Simulation summary

| compound | symmetry | system | functional | remark | result |
|---|---|---|---|---|---|
| Sc4GeCBi | P2_1/m | V_{C} (q = 0), 28-atom cell, chemical potentials of the pure elements | r2SCAN+D3(BJ) | - | formation enthalpy 2.36 eV |
| Mg2ZrO4 | C2/m | - | r2SCAN | - | unit cell dimension a 10.93 angstrom; b-axis lattice constant 3.335 angstrom; unit cell dimension c 5.146 angstrom; theoretical density 3.757 g/cm3; mean nearest-neighbor separation 1.982 angstrom; mean bond length at the Zr site for 6-fold coordination 2.120 angstrom |
| Zr5AlC2 | P-6m2 | V_{Al} (q = 0), 32-atom cell, chemical potentials of the pure elements | vdW-DF2 | doubtful: it includes the strain energy of another functional's geometry | formation enthalpy 2.25 eV |
| HPbOI | C2/m | V_{H} (q = 0), 32-atom cell, chemical potentials of the pure elements | r2SCAN+rVV10 | - | formation enthalpy 2.55 eV |